[vdW-DF2] TaCl5 adsorbed on bare Ta(110), coverage 0.81 per nm², intact (remark: at best metastable, as a reacted form is lower in r2SCAN+rVV10): shortest bond from adsorbate Ta to surface Ta = 2.78 angstrom